First-principles data

r2SCAN+rVV10 run on Y2SbO5 [#2] finished: density = 5.70 g/cm³, energy above competing phases = 79 meV/atom, cohesive energy = 6.28 eV/atom
r2SCAN+U+rVV10 run on TiCF7 [P21] finished: density = 2.98 g/cm³, energy above competing phases = 30 meV/atom
DFT-r2SCAN run on Zr4C3 [#166] finished: density = 6.36 g/cm³, energy above competing phases = 36 meV/atom, cohesive energy = 7.41 eV/atom, states at Fermi level = 0.46 per eV per atom
r2SCAN+rVV10 run on Pt3P4 [#1] finished: density = 10.73 g/cm³, energy above competing phases = 46 meV/atom, cohesive energy = 5.31 eV/atom, states at Fermi level = 0.14 per eV per atom
DFT-r2SCAN run on ScHfGe2N5 [P-1] finished: density = 6.56 g/cm³, cohesive energy = 5.67 eV/atom
DFT-r2SCAN run on Ti2TaC [C2/m] finished: density = 8.22 g/cm³, energy above competing phases = 48 meV/atom, cohesive energy = 6.75 eV/atom, states at Fermi level = 0.83 per eV per atom
DFT-r2SCAN run on ScAlCO [P63mc] finished: density = 3.58 g/cm³, energy above competing phases = -36 meV/atom, cohesive energy = 6.45 eV/atom
DFT-r2SCAN run on Cd2Ti4N3 [P-3m1] finished: density = 6.64 g/cm³, energy above competing phases = 20 meV/atom, cohesive energy = 5.28 eV/atom, states at Fermi level = 0.55 per eV per atom
DFT-r2SCAN run on BaIn2RuO6 [#146] finished: density = 7.07 g/cm³, energy above competing phases = 68 meV/atom, cohesive energy = 4.90 eV/atom, states at Fermi level = 0.16 per eV per atom
r2SCAN+rVV10 run on RhZn3As3 [#4] finished: density = 6.66 g/cm³, energy above competing phases = 112 meV/atom, cohesive energy = 3.10 eV/atom, states at Fermi level = 0.13 per eV per atom
DFT-r2SCAN run on Sr2Cu2IrO5 [#2] finished: density = 6.97 g/cm³, energy above competing phases = 102 meV/atom, cohesive energy = 4.88 eV/atom
r2SCAN+U run on Cd3Fe9O16 [#6] finished: density = 5.58 g/cm³, energy above competing phases = 21 meV/atom
DFT-r2SCAN run on TaGe9 [#14] finished: density = 6.47 g/cm³, energy above competing phases = 66 meV/atom, cohesive energy = 4.29 eV/atom, states at Fermi level = 0.11 per eV per atom
DFT-r2SCAN run on LiAlB4C4 [#186] finished: density = 2.25 g/cm³, energy above competing phases = 48 meV/atom, cohesive energy = 6.22 eV/atom
DFT-r2SCAN run on Hf4Fe7Co [#189] finished: density = 11.13 g/cm³, energy above competing phases = 19 meV/atom, cohesive energy = 5.49 eV/atom, states at Fermi level = 0.59 per eV per atom
DFT-r2SCAN run on Mn3Co2Si [#227] finished: density = 6.97 g/cm³, energy above competing phases = 63 meV/atom, cohesive energy = 4.26 eV/atom, states at Fermi level = 0.41 per eV per atom
DFT-r2SCAN run on BaAuInO4 [#2] finished: density = 7.26 g/cm³, energy above competing phases = 98 meV/atom, cohesive energy = 4.34 eV/atom
DFT-PBEsol run on CrHf7N4 [#6] finished: density = 13.15 g/cm³, energy above competing phases = 146 meV/atom, states at Fermi level = 0.49 per eV per atom
DFT-r2SCAN run on SrH2 [#225] finished: density = 2.96 g/cm³, cohesive energy = 2.79 eV/atom [measured: SrH2 (Pnma): cohesive energy 2.69 eV per atom; SrH2 (orthorhombic, Pnma): density 3.269 g/cm³]
DFT-r2SCAN run on CaZnUO5 [#6] finished: density = 7.04 g/cm³, energy above competing phases = 58 meV/atom, cohesive energy = 5.86 eV/atom
DFT-r2SCAN run on TaSiN3 [#31] finished: density = 7.16 g/cm³, cohesive energy = 6.60 eV/atom
DFT-r2SCAN run on FeAlB [#51] finished: density = 5.34 g/cm³, energy above competing phases = 131 meV/atom, cohesive energy = 4.96 eV/atom, states at Fermi level = 0.33 per eV per atom
DFT-r2SCAN run on NaSrGeNbO6 [#146] finished: density = 5.39 g/cm³, energy above competing phases = 25 meV/atom, cohesive energy = 5.63 eV/atom
DFT-r2SCAN run on hexagonal WSi2 [P6222] finished: density = 9.96 g/cm³, energy above competing phases = 72 meV/atom, cohesive energy = 6.01 eV/atom [measured: density 10.12 g/cm³ (CrSi2 type (C40), X-ray density)]